Simulation summary

We ran transition-state theory on HSE06-D3(BJ)//r2SCAN+rVV10 with a ωB97M-V cluster correction on the reaction O-MoCl4* + MeOH → O-MoCl3(OMe)* + HCl (co-reactant's ligand exchange; following O-H* + MoCl5 → O-MoCl4* + HCl; the grafted Mo is bonded to one O of the surface) on alpha-cristobalite SiO2 (101) surface, single silanol coverage 4.9 /nm² (1.63 nm² supercell) (remark: r2SCAN+rVV10 missed its lab check on barriers; the products lie above the transition state; the saddle may be that of another motion) and found that its log10 of the rate constant of crossing the barrier in s⁻¹ (from the adsorbed state, 400 °C) is 6.8. We ran transition-state theory on rev-vdW-DF2//r2SCAN+rVV10 on the reaction Si-H* + MoO2Cl2 → Si-MoO2Cl* + HCl (ligand exchange on a hydrogen-ended surface) on (2×1)-reconstructed Si0.5Ge0.5(100) surface with each dimer atom capped by a single hydrogen atom (1.22 nm² supercell) (remark: not checked against measurements; one random arrangement of the alloy) and found that its log10 of the rate constant of crossing the barrier in s⁻¹ (from the adsorbed state, 300 °C) is 2.9 and its log10 of the rate constant of crossing the barrier in s⁻¹ (from the adsorbed state, 400 °C) is 4.4. When the reaction GeH2(g) + Cl* → GeH2Cl* (insertion in a surface bond) at a surface Si atom that is rebonded to a step on Cl/Si(001)-(2×1) with rebonded SB-type steps (4.73 nm² supercell) is calculated with transition-state theory on HSE06-D3(BJ)//r2SCAN+rVV10 with a ωB97M-V cluster correction (remark: not checked against measurements), the log10 of the rate constant of crossing the barrier in s⁻¹ (from the adsorbed state, 800 °C) is 6.9 and the log10 of the rate constant of crossing the barrier in s⁻¹ (from the adsorbed state, 1000 °C) is 7.9.